First-principles data

Compound; Space group; Case; Method; Remark; Formation energy with the Fermi level at midgap [eV]
Al2Ge2O7; #15; oxygen interstitial, in the growth that favours it most; r²SCAN with HSE06 band edges; -; 3.26
alpha-NaFeO2-type potassium bismuth disulfide; -; bismuth monovacancy, in the growth that favours it most; r²SCAN+rVV10 with HSE06 band edges; further charges may be stable; 2.05
SrCa2BiN; #123; calcium antisite on the strontium site, in the growth that favours it most; r²SCAN+rVV10 with HSE06 band edges; -; -0.04
sodium metathioborate; #167; phosphorus substituting for sulfur, site 18e at 0.88 0 0.25, in the growth that favours it most; r²SCAN with HSE06 band edges; -; 1.50
stannite copper cadmium tin selenide; #121; lithium substituting for cadmium, in the growth that favours it most; r²SCAN with HSE06 band edges; -; 0.34
calcium gallium sulfide; #70; lanthanum substituting for calcium, site 8a at 0.12 0.12 0.12, in the growth that favours it most; r²SCAN with HSE06 band edges; further charges may be stable; -0.06
zinc-blende magnesium selenide; #216; nitrogen substituting for selenium, in the growth that favours it most; r²SCAN+rVV10 with HSE06 band edges; further charges may be stable; 1.67
B1 barium monoselenide; -; strontium substituting for barium, in the growth that favours it most; r²SCAN+rVV10 with HSE06 band edges; -; 0.02